Simulation summary

At the PBEsol level, monoclinic La6 N4 O1 S1 in No. 12 shows an energy of formation of -1.79 eV/atom. According to PBEsol, tetragonal C4 Hf1 Nb2 V1 in No. 139 has an energy of formation of -0.64 eV/atom. According to PBEsol, trigonal Ga3 P1 Sb2 in No. 156 has an energy of formation of -0.14 eV/atom. According to PBEsol, orthorhombic Nb2 P5 Ta1 in No. 36 has an energy of formation of -0.41 eV/atom.